Simulation summary

We ran r2SCAN+rVV10 on Zr₄BN₂ in Cmcm and found that its shear modulus is 120 GPa and its Young's modulus is 300 GPa. We ran r²SCAN on the (112̄0) surface plane of InGaAsP in R3m and found that its surface energy is 0.69 J/m². We ran r2SCAN+D4 on Zr₂Se₃S₃ in Pm and found that its calculated band gap of a free layer is 0.98 eV. When Mg₃NF₃ in Pm3̄m is calculated with HSE, the calculated least direct gap is 5.36 eV. We ran r2SCAN+rVV10 on the (101) surface of CaMgPb in Pnma and found that its work function is 3.15 eV. We ran RPBE on Nb₃W₅ in R3m (slab: large) (remark: +0.05 eV on another face) and found that its adsorption energy of N less that of O by RPBE is -0.195 eV. When ZrSnI6 in P-31c is calculated with r2SCAN+rVV10, the energy of formation is -0.88 eV per atom. When Sr₄Se₃S in R3̄m is calculated with the study of doping limits (r2SCAN+rVV10, against HSE06's band edges), the n-type doping limit below the conduction-band bottom is -1.42 eV and the p-type doping limit above the valence-band top is -0.51 eV. When the (001) surface of ErNiIr in Imma (no spin) is calculated with r²SCAN, the work function is 3.63 eV. We ran HSE06 with spin-orbit coupling where it matters, at 300 K on TbMoB4 in Pbam (remark: without spin-orbit coupling) and found that its density-of-states mass of the holes in HSE06 is 1.10 mₑ. When CrZr₇(P₂O₇)₈ in P1̄ is calculated with GGA-PBEsol (remark: the magnetic order is undecided), the largest atomic moment is 1.60 μB, the magnetisation is 0.02 T and the lead of parallel spins over the best other order is 0.0 meV per magnetic atom. We ran r2SCAN+rVV10 on Y₂Ga₃Ge in Pmm2 and found that its shear modulus is 62 GPa and its Young's modulus is 151 GPa. When Zr₄BN₃ in R3̄m is calculated with r²SCAN, the density is 6.82 g/cm³, the energy above competing phases is 87 meV/atom, the cohesive energy is 7.01 eV/atom and the states at Fermi level is 0.26 per eV per atom. We ran r2SCAN+U on the (011̄2) surface plane of CoAl₃O₆ in R3 (remark: with the H2O split) and found that its adsorption energy of H2O on a metal or metalloid ion is -1.54 eV and its adsorption energy of H2O on a metal or metalloid ion less that of NH3 is 0.02 eV. When BaY₂O₂ in I4/mmm is calculated with r2SCAN+rVV10, the shear modulus is 19 GPa and the Young's modulus is 48 GPa. We ran r2SCAN+rVV10, harmonic on SiBr2Cl in C2/m (remark: relaxed again to a volume 9% smaller than its try's) and found that its lowest optical phonon at Γ (negative if imaginary) by r2SCAN is 23 cm⁻¹, its highest phonon at Γ without the LO shift by r2SCAN is 589 cm⁻¹, its lowest phonon among the waves that double the cell (negative if imaginary) by r2SCAN is 20 cm⁻¹, its most imaginary phonon (negative, or 0 if there is none) by r2SCAN is 0 cm⁻¹, its top of the phonon spectrum by r2SCAN is 591 cm⁻¹ and its mean phonon frequency by r2SCAN is 195 cm⁻¹. When BaRuGa₃ in Pm3̄m is calculated with GGA-PBEsol, the bulk modulus is 84 GPa. When FeCoGe₄ in I422 is calculated with r²SCAN, the density is 7.89 g/cm³, the energy above competing phases is 193 meV/atom, the cohesive energy is 4.04 eV/atom and the states at Fermi level is 0.44 per eV per atom. When Sr₂FeN₂ in P1̄ is calculated with r²SCAN, the volume is 18.5 Å³ per atom. When the (001) surface plane of SrPrCuSe₃ in Pnma is calculated with r2SCAN+rVV10, the surface energy is 0.70 J/m². When Sc₄BiS₂ in Pnma is calculated with r2SCAN+rVV10, the density is 5.22 g/cm³, the energy above competing phases is 49 meV/atom, the cohesive energy is 5.13 eV/atom and the states at Fermi level is 0.51 per eV per atom. When Ti₃SnO₈ in Immm is calculated with r²SCAN, the depth of the self-trapped electron's level is 0.82 eV, the electron self-trapping energy is 0.13 eV and the self-trapping energy of an electron on a metal or metalloid is 0.13 eV. When BaZnS₂ in Pnma is calculated with r²SCAN, the electronic permittivity by r2SCAN is 5.25. We ran r²SCAN on the (112) surface plane of Er₄Pd₃Cu in Pmm2 and found that its surface energy is 1.29 J/m².